Simulation summary

## In3Ga2AsP4 (space group Imm2)
HSE06 results
average electron effective mass: 0.09 m₀

## TaNb2HfC4 (space group P3m1)
HSE06 results
cell volume per atom: 13.5 Å^3/atom

## Sr3SSe2 (space group Immm)
r2SCAN results
ρ: 4.201 g cm⁻³
average nearest-neighbor distance: 3.077 Å
length of lattice vector a: 4.382 Å
lattice constant b: 6.208 Å
unit cell dimension c: 13.16 Å
average distance from the Sr site to its 6 nearest neighbors: 3.102 Å

## strontium orthosilicate (space group Fddd)
HSE06 results
average electron effective mass: 0.43 m₀

## GaAl3AsSb3 (space group P3m1)
r2SCAN results
min. optical phonon freq. at Γ (imag. as negative): 44.43 1/cm

## Sr4BrCl7 (space group Pm)
WC results
remark: doubtful: it includes the strain energy of another functional's geometry
formation energy per atom: -2.52 eV per atom

## HfAuAl (space group P-6m2)
PBEsol results
elastic stiffness coefficient c13: 98.97 GPa
elastic stiffness coefficient c33: 184.7 GPa
elastic stiffness coefficient c44: 76.19 GPa
polarization-averaged intraband plasma energy: 4.538 eV
Drude plasma frequency for light polarized in the basal plane: 3.916 eV
bare c-axis plasma frequency ωp,c: 5.577 eV

## Ta3Cd (space group Cmmm)
PBEsol results
bulk elastic modulus: 168 GPa